Simulation summary

formula & space group & functional & absorption of a small sphere in water (400 to 700 nm) [μm²/μm³] & absorption of a small sphere in water (700 to 1350 nm) [μm²/μm³] \\
\hline
VCoIrAl & F-43m, cubic & r²SCAN & 5.9 & 3.6 \\